r2SCAN gives Ti₅Si₃B (No. 193) a nearest neighbours (Ti–B) of 2.24 Å, a nearest neighbours (Ti–Ti) of 2.56 Å and a nearest neighbours (Ti–Si) of 2.62 Å.
r2SCAN gives Pt₃ScO₆ (No. 65) a nearest neighbours (Pt–O) of 1.98 Å and a nearest neighbours (Sc–O) of 2.21 Å.
r2SCAN gives RbAlH2 (Pnma) a nearest neighbours (Al–H) of 1.68 Å and a nearest neighbours (Rb–H) of 2.92 Å.
r2SCAN gives Mg₉Si₅ (No. 155) a nearest neighbours (Si–Si) of 2.47 Å and a nearest neighbours (Mg–Si) of 2.64 Å.
r2SCAN predicts that Tl₂U₂O₇ (No. 74) has a nearest neighbours (U–O) of 1.87 Å and a nearest neighbours (Tl–O) of 2.75 Å.
r²SCAN+rVV10 predicts that BaSrCuZn (R3m) has a nearest neighbours (Cu–Zn) of 2.55 Å, a nearest neighbours (Sr–Zn) of 3.24 Å and a nearest neighbours (Ba–Cu) of 3.36 Å.
r2SCAN gives CsNaPbF₆ (No. 149) a nearest neighbours (Pb–F) of 2.08 Å, a nearest neighbours (Na–F) of 2.30 Å and a nearest neighbours (Cs–F) of 3.01 Å.
r2SCAN gives La3PdGe3 (C2/m) a nearest neighbours (Ge–Ge) of 2.50 Å, a nearest neighbours (Pd–Ge) of 2.58 Å and a nearest neighbours (La–Ge) of 3.08 Å.